Ta3InB3 (space group Cmcm) | r²SCAN | ΔH$_{f}$: -0.63 eV per atom
Ga2 Ir1 Li1 Mg3 Pt1 (space group No. 164) | r2SCAN+rVV10 | ΔH$_{f}$: -0.56 eV per atom
ordered In$_{0.5}$Ga$_{0.5}$As (space group No. 33) | r2SCAN+rVV10 | ΔH$_{f}$: -0.39 eV per atom
La1 O6 Si1 Ta1 (space group No. 149) | r²SCAN | ΔH$_{f}$: -3.25 eV per atom
YGe3 (space group Cmcm) | r²SCAN | ΔH$_{f}$: -0.48 eV per atom
Ba4MnCu4Al (space group P2/m) | r2SCAN+rVV10 | ΔH$_{f}$: -0.06 eV per atom
Ba1 Cd18 Se36 Zn17 (space group No. 42) | HSEsol | ΔH$_{f}$: -0.81 eV per atom
Hg6 In8 Pb1 Te20 (space group No. 82) | r2SCAN+rVV10 | ΔH$_{f}$: -0.32 eV per atom
NaZn5V5O17(SO4) (space group P1) | r2SCANh | ΔH$_{f}$: -2.15 eV per atom
CaCd2BeTe4 (space group I-4) | r2SCAN+rVV10 | ΔH$_{f}$: -0.71 eV per atom
Al2 Cu3 La1 O12 Ta2 (space group No. 201) | r²SCAN | ΔH$_{f}$: -2.56 eV per atom
Ir4 Rh1 (space group No. 87) | PBEsol | ΔH$_{f}$: -0.02 eV per atom
Cd1 Ge1 In3 N5 (space group No. 4) | r²SCAN | ΔH$_{f}$: -0.10 eV per atom
LiHf2ZrRu2Ir3Al2Si (space group Imm2) | r²SCAN | ΔH$_{f}$: -0.92 eV per atom
Ca2 Li1 Ni2 (space group No. 166) | r²SCAN | ΔH$_{f}$: -0.05 eV per atom
scheelite ErVO$_{4}$ | r2SCAN+rVV10 | ΔH$_{f}$: -3.35 eV per atom